Formula; Space group; Case; Theory; Remark; Result
pristine iridium (111) substrate; -; O atom (bonded to C and Ti) of intact adsorbed Ti(OiPr)4, areal coverage of 0.63 per square nanometer; r²SCAN ΔSCF on r²SCAN+rVV10 geometries; not checked against measurements; initial-state part of the O 1s shift (relative to O bonded to C and Ti in gaseous Ti(OiPr)4, after adding the adsorbate-free surface's work function) 2.54 eV
reaction HI* → H* + I* on Si-terminated PtSi(011) (axes b < a < c) precovered with 6.3 I per nm²; -; A = 1.58 nm²; harmonic transition-state theory on rev-vdW-DF2; "this method missed its lab check on clean surfaces' barriers; the surface itself rearranges"; "lg(k_fwd/s⁻¹) at 200 °C 3.5; lg(k_fwd/s⁻¹) at 300 °C 4.9; lg(k_fwd/s⁻¹) at 400 °C 5.9; base-10 logarithm of the per-site reverse rate constant in s⁻¹ at 300 °C and unit coverages 6.7; common logarithm of the reaction probability per surface collision from the gas phase at 300 °C, layer blocking not included -7.7"
amorphous mixed oxide of indium, gallium and zinc in the atomic proportions 3:1:2; -; "O atom (bonded to 3 In and 1 Zn; 3.36 Å from the defect) at an O vacancy holding two H (charge 0; as two H on metals; the missing O was bonded to 4 In; nearest metals In at 2.1 Å, In at 2.2 Å, In at 2.5 Å, In at 2.5 Å and Ga at 3.6 Å)"; LAK on r²SCAN geometries; "such values missed their lab check; a learned potential made the glass"; C_Q(¹⁷O) -2.30 MHz
m-HfO₂; -; (V(O) + W(Hf)) complex, O sublattice position coordinated by 4 Hf atoms, mean separation 2.20 Å, total spin magnetization 2 μB (charge state 0), 3 μB (charge state -1), metastable state of the -1 defect; r2SCAN; such energies were too low in their lab check; vertical absorption energy for exciting an electron from the defect at charge -1 to the conduction band 0.97 eV
monoclinic Ga₂O₃; -; (V(Ga) + In(Ga)) complex, charge -2, spin 1/2, on the Ga site with 4 O at a mean 1.84 Å and the Ga site with 6 O at a mean 2.00 Å, about Cs symmetry, nucleus: Ga with 6 O at 1.93 to 2.06 Å, part of the defect, 3.59 Å from the atom with the most spin; DD-PBE0 on HSE06 geometries; -; "nuclear quadrupole coupling constant (NQCC) of gallium-69 10.1 MHz; integrated spin magnetization in the atom's Voronoi volume 0.000 electrons"
amorphous indium gallium zinc oxide (In:Ga:Zn = 1:1:2 in atomic ratio) with interstitial chlorine; -; avg. over sites; HSE06 (relaxed in HSE06) + transition-state theory with r²SCAN prefactors; "a learned potential made the glass; not checked against measurements; a lower hop is often missed; one hop doesn't show how mobile it is"; "log10 ν for the lowest-barrier Cl move to another site, ν in s⁻¹, q = -1, at 100 °C -7.6; log10 ν for the lowest-barrier Cl move to another site, ν in s⁻¹, q = -1, at 250 °C -1.8; log10 ν for the lowest-barrier Cl move to another site, ν in s⁻¹, q = -1, at 400 °C 1.5"
ZrO₂ (polar orthorhombic, No. 29) doped with Mg and Nb on 3.12% and 6.25% of the cation sites respectively; -; zero stress, one Zr₂₉Nb₂MgO₆₄ SQS supercell, coherent switching path through the t-phase; r2SCAN; not checked against measurements; "energy barrier to polarisation reversal, ΔE_b 32.4 meV per formula unit; end-point energy difference of the switching path (final minus initial) at fixed dopant arrangement -0.5 meV per formula unit; spontaneous polarisation along c, taken as half the switched charge 51.1 μC/cm²"
RuO₄ adsorption on the pristine TiN(111) slab with Ti termination; -; intact molecule, surface coverage 1.08 nm^-2; r²SCAN+rVV10; "partly dissociated, with a bond stretched by over 18%; may include a change of the slab's magnetic state; the slab's magnetism is unchecked; the slab's magnetism is probably much exaggerated; at best metastable, as a reacted form is lower in r2SCAN+rVV10"; "shortest bond from adsorbate Ru to surface Ti 2.64 Å; shortest bond from adsorbate O to surface Ti 1.88 Å; largest change in d(Ru–O) from the free to the adsorbed molecule 0.450 Å"
splitting of surface-bound Mo(N(CH₃)₂)4 into the adsorbates Mo(CH₃NCH₂)(N(CH₃)₂)3 and H on the (321) face of molybdenum carrying 10.8 preadsorbed oxygen atoms per nm²; -; A = 1.67 nm²; harmonic transition-state theory on RPBE//rev-vdW-DF2; "the layer rearranges into a higher form than its reference, and a lower one may exist; may be too fast, as any rise to the separated fragments isn't counted"; "lg(k_fwd/s⁻¹) at 200 °C 6.5; lg(k_fwd/s⁻¹) at 300 °C 7.6; lg(k_fwd/s⁻¹) at 400 °C 8.4; common logarithm of the reaction probability per surface collision from the gas phase at 300 °C, layer blocking not included -17.0"
fluorine impurity at the CSL Σ5 (310)[001] symmetric tilt boundary in fcc gold; -; Au substitutional site, 2.4 Å off the boundary plane, 1 solute/0.54 nm²; r2SCAN; "this method missed its lab check; the solute relaxes over 1 Å off that site"; segregation energy relative to a substitutional site in bulk Au (negative = favorable segregation) -0.21 eV
lattice diffusion of Mo in Cu; -; -; PBEsol; the same calculation in r2SCAN missed its lab check; "ΔE_sub of Mo relative to the most stable Mo state there 0.00 eV; ΔE(Mo_Cu–V_Cu) vs. the lowest-energy Mo configuration there 1.21 eV"
NiCp adsorbed on Al-terminated Ni2Al3(10-11); -; -; r²SCAN+rVV10//rev-vdW-DF2; the same calculation in rev-vdW-DF2 missed its lab check; energy of formation from Ni(s), CH₄(g) and H₂(g) 4.11 eV
fluorinated rutile SnO₂(110) slab with 9.3 surface F per nm²; -; reaction Sn* + 4 F* + 2 CH3CN(g) → Sn vacancy + SnF4(CH3CN)2(g) at a top Sn atom (originally bonded to 5 O and 1 F), cell area 1.29 nm²; rev-vdW-DF2//r²SCAN+rVV10; "not checked against measurements; sensitive to the slab's thickness"; energy change of the overall reaction per etched atom 3.52 eV
wurtzite AlN; P63mc; Ca on Al's site next to Hf on Al's site, charge +1, spin 1/2, about C1 symmetry, nucleus: Al with 4 N at 1.85 to 1.90 Å, 1.9 Å from the atom with the most spin, the higher in isotropic coupling's size of 2 such; PBEsol on HSE06 geometries; the isotropic part lacks core polarization; "isotropic hyperfine parameter a for ²⁷Al -19.7 MHz; b(²⁷Al) = (A_∥ − A_iso)/2 0.45 MHz"
SiH₂Cl adsorbed on Si-terminated CoSi₂(111) precovered with 3.4 ethylcyclopentadienyl (EtCp) per nm²; -; A = 1.49 nm²; RPBE//rev-vdW-DF2; "the same calculation in rev-vdW-DF2 missed its lab check on clean surfaces; the layer has a lower arrangement that the search missed"; formation energy w.r.t. SiH₄(g) + HCl(g) + H₂(g) -0.14 eV
fluorinated (1̄11) facet of m-ZrO₂ carrying 18.0 F per square nanometre; -; "reaction Zr(Me2amd)3* + F* → Zr vacancy + ZrF(Me2amd)3(g) (Me2amd = N,N'-dimethylacetamidinate) at a top Zr atom (originally bonded to 6 F; already out on the surface, 6.4 Å from its lattice site), reconstructed surface, 1.33 nm² cell"; r²SCAN+rVV10; "not checked against measurements; the surface has many rebuilt forms, and lower ones may exist; the surface is metastable, as it has a lower form"; energy required for desorption of the etch product 4.01 eV
aqueous ScCl₂(H₂O)-NHSc(OH)₂(H₂O) + H₃PO₄ reaction (Sc–N cleavage, ScN cluster model); -; plus 3 explicit H2O, etchant conc. 1 M, route beginning with attachment of the incoming group to the metal; PBE0-D3(BJ)/SMD//B3LYP-D4; "this method missed its lab check; the change with temperature is unreliable; rough, as its top isn't a saddle; the metal has fewer neighbors than in many solids, so may react far more easily than its film; the metal may hold too few waters; ωB97M-V's barriers on metals are below measured ones; forms with a further bridge, which can be much lower, were left out"; "decadic logarithm of the Eyring–Polanyi rate per bond in s⁻¹ at 80 °C with etchant at 1 mol dm⁻³ 2.0; decadic logarithm of the Eyring–Polanyi rate per bond in s⁻¹ at 160 °C with etchant at 1 mol dm⁻³ 4.0"
gaseous ScEt2(OH); -; name: diethyl(hydroxo)scandium; binary-encounter-Bethe (BEB) theory on Hartree-Fock orbitals with an ωB97M-V threshold; not checked against measurements; "maximum total electron ionization cross section σ_max 16.9 Å²; electron impact energy at maximum σ_ion 75 eV"
interfacial N dangling bond backed by three Ga, with F added, in HfO₂/GaN(0001); -; depth 1.2 Å in the GaN, N-polar (0001̄) face against HfO₂, interface 2; r2SCAN; "one site in one model; the site was built around H, so may be tight; a lower structure may be missing; the passivant also bonds to other atoms; not checked against measurements"; fluorine binding energy (positive when bound, relative to the free atom) for a charge-conserving reaction at q = 0 2.38 eV
unfunctionalized RuAl(110); -; ordered monolayer of the alcohol C8H18O (R-OH → RO* + ½ H2, R = octyl), surface density 5.32 molecules per nm², 2 in each cell; r²SCAN+rVV10 on rev-vdW-DF2 geometries; "not checked against measurements; r2SCAN+rVV10's magnetism here may be an artefact"; "monolayer formation energy per molecule from the uncoated substrate and the vapor (negative values favorable) -1.67 eV; work function Φ of the uncoated substrate 4.81 eV"
α-quartz SiO2(10-10) with 7.6 vicinal silanols per nm², after adsorbing 3.1 HCl per nm²; -; cell area 1.31 nm²; r²SCAN+rVV10; from a provisional projection; "mean ICOHP per Cl–H bond, added Cl with 1 H neighbours -7.35 eV; mean chlorine–hydrogen bond order (ICOBI) for added chlorine bound to 1 H 0.78"
CoTi; Pm3̄m; Cᵢ diffusion; r²SCAN+rVV10 on rescaled r²SCAN geometries; "not checked against measurements; run without spin, though r2SCAN and PBEsol would make the crystal ferromagnetic; the whole cell distorts at a saddle, so it may depend much on the cell's size; reaching this path from the most stable site may cost more"; "E_m (3D diffusion, without ZPE) 1.26 eV; 3D diffusion barrier with r2SCAN zero-point correction 1.22 eV"
a-ZrO₂ on a-Al₂O₃; -; "O vacancy (charge +1; spin moment 1 μB; 1.8 Å into the amorphous ZrO2 from the interface; nearest its centre are O at 2.0 Å, Zr at 2.2 Å and O at 2.3 Å) in a stack"; PBEsol on HSE06 geometries; "atoms' shifts narrowly missed their lab check; one small model of the interface"; "change in O 1s binding energy on introducing the defect (initial-state model, single atom, lower in value of 2 kinds of site 3.2 Å from the defect centre) 0.05 eV; initial-state O 1s BE shift due to the defect for the atom with the higher of 2 distinct values 3.2 Å from its center 0.12 eV; defect-induced initial-state Zr 3d core-level shift for one atom 3.4 Å from the defect center 0.15 eV; defect-induced initial-state Zr 3d core-level shift for one atom 3.5 Å from the defect center 0.20 eV; defect-induced initial-state Al 2p core-level shift for one atom 3.6 Å from the defect center 0.40 eV"
0.781 at.% Zn-substituted Ge (Fd-3m, impurity density 3.4×10²⁰ cm⁻³); -; neutral dopants arranged periodically, fixed undoped r2SCAN cell, without spin-orbit interaction, E_c evaluated at L; r2SCAN; not checked against measurements; "undoped-host Γ-valley offset E_Γ − E_c -0.061 eV; conduction valley shift (E_Γ − E_c)_doped − (E_Γ − E_c)_undoped 0.007 eV; energy above the CBM of the electron valley 0.81 of the way from the zone center to X, without doping 0.346 eV; Δ(E_valley − E_c), doped minus undoped, for the CB valley at 0.81 of Γ→X -0.002 eV"
sinoite (Si₂N₂O); -; Ni(Si), M_tot = 3 μ_B at q = -1, M_tot = 2 μ_B at q = -2; r²SCAN + one-dimensional multiphonon theory with HSE06 coupling; "from an extrapolated curve; other routes probably dominate; such values missed their lab check badly, and real capture can be far faster"; direct nonradiative multiphonon hole capture cross section at T = 300 K, initial charge state -2 5.2e-23 cm²
ligand redistribution W(CH₃)₆(g) + SiH₂Cl₂(g) → W(CH₃)₅Cl(g) + SiH₂ClCH₃(g); -; -; CCSD(T)//ωB97X-D3(BJ); not checked against measurements; reaction enthalpy ΔH_r (298 K) -66.5 kJ mol⁻¹
layer of atomic N on the Si-terminated C49-TiSi2(021) surface; -; axes a < c < b, 4.9 N atoms/nm²; r²SCAN+rVV10 on rescaled rev-vdW-DF2 geometries; "the same calculation in rev-vdW-DF2 missed its lab check on pure metals; the real surface would probably be partly covered by its own adatoms"; per-N average adsorption energy relative to gaseous NH₃ minus 3/2 gaseous H₂, negative if exothermic -0.35 eV
clean Si(001)-2×1, strained by −3.0% in its plane; -; reaction 2 As (top layer) → As2(g) + a dimer vacancy (desorption of a group V dimer) at the two atoms of one dimer (bare As and bare As), 2.22 nm² cell; rev-vdW-DF2//r²SCAN+rVV10; not checked against measurements; reaction energy to the separated products 4.15 eV
near-interface Si vacancy in HfO₂/Si(001); -; 8.5 Å into the Si from interface 2, the lower (001) face of Si against HfO2, at a site bonded to 4 Si; HISS; "one site in one model; one charge is only metastable; a nearby site is lower; a lower state of another sort isn't counted; the same calculation in HSE06 missed its lab check"; "+2/+1 CTL with respect to the VBM of Si -0.08 eV; -1/-2 CTL with respect to the VBM of Si 1.49 eV"
gaseous W(CO)5(thf)⁺; -; doublet, cation of: pentacarbonyl(tetrahydrofuran)tungsten; ωB97X-D3(BJ); -; "max Hirshfeld ρ_spin on one CO ligand 0.15; Hirshfeld spin population on the tetrahydrofuran ligand 0.06"
otherwise H-passivated (110) surface of Si; -; band of the symmetric C-H stretch of CH3 bonded to Si (one mode per cell) at the reacting site after the step SiH3CH3(g) → SiH3* + CH3* (at two bonded surface atoms (bare Si and bare Si)), simulation cell of 1.3 nm²; PBEsol; "not checked against measurements; the product may have lower forms"; out-of-plane IR intensity per cell 1.7 km/mol
wurtzite GaN with 8.33% Mg and 8.33% Sn on the cation sublattice; -; stress-free, single Ga₄₀Mg₄Sn₄N₄₈ special quasirandom structure, collective polarization reversal through the hexagonal-BN-like intermediate; PBEsol; "the same calculation in r2SCAN+rVV10 missed its lab check; real films switch at far lower fields"; "intrinsic switching field from the maximum slope of the energy path, forward 34.5 MV/cm; backward-switching intrinsic E_c, from the steepest gradient of the energy–polarization path 33.3 MV/cm"